Computed values

Compound & Space group & Theory & Remark & Formation energy referenced to the Fm$\bar{3}$m phases of Ba$_{2}$NiBiO$_{6}$ and Sr$_{2}$NiBiO$_{6}$ [meV per atom] \\
\hline
BaSrNiBiO$_{6}$ & No. 119 & vdW-DF2 & doubtful: it includes the strain energy of another functional's geometry & 6.440 \\